First-principles data

Calculations on the (10-11) Mo15S19 surface [P63/m] (half a layer of S termination above S, Mo, 2 S (out of 3 S), S, 2 S (out of 3 S), 2 Mo, 2 S, 2 Mo, S, MoS2 (out of MoS3) and 3 Mo) with r2SCAN yield a workfunction of 5.50 eV.

With HSE06, we obtain for the Al-Hf pair (AlSi–HfSi) in β-Si3N4 [P63/m] (remark: shallow levels aren't counted) a highest stable charge state of 0 e.

Calculations on Mn incorporated on the Sr sublattice (MnSr) in Sr3P6O6N8 [P-3] (Wyckoff position 2d (1/3, 2/3, 0.12)) with r²SCAN with HSE06 band edges (remark: further charges may be stable) yield a number of unpaired electrons (q = 0) of 5, a number of unpaired electrons (q = -2) of 5 and a number of unpaired electrons (q = -3) of 2.

Calculations on Li on Mg's site in Mg2InSbN4 [Pmn21] with r²SCAN with HSE06 band edges (remark: further charges may be stable) yield a number of unpaired electrons (q = +1) of 0.00, a number of unpaired electrons (q = 0) of 1 and a number of unpaired electrons (q = -1) of 0.00.

Calculations on Li incorporated on the Mg sublattice (LiMg) in ordered Mg0.5Hg0.5O [R-3m] with DD-RSH-CAM (remark: further charges may be stable) yield a (0/−1) charge transition level above the VBM of 1.75 eV and a (0/−1) charge transition level below the CBM of 2.55 eV.

With r²SCAN+rVV10 with HSE06 band edges, we obtain for F incorporated on the Te sublattice (FTe) in AgCd2AlTe4 [I-42m] (at the defect's most favorable μ limit) a formation energy in the +1 charge state with the Fermi level at the valence band maximum of 1.37 eV, a formation energy in the 0 charge state with the Fermi level at the valence band maximum of 2.76 eV, a formation energy in the -1 charge state with the Fermi level at the valence band maximum of 3.28 eV and a formation energy in the -2 charge state with the Fermi level at the valence band maximum of 5.87 eV.

Calculations on the (010) surface of HgZn3Se4 [Pmn21] (ending in Zn2Se2 over Se, from the bulk band edges) with r²SCAN+rVV10 yield an IP of 5.86 eV.

With r2SCAN, we obtain for the (001) surface of ScPd2Zn2 [C2/m] (ending in Zn over Pd) a workfunction of 4.67 eV.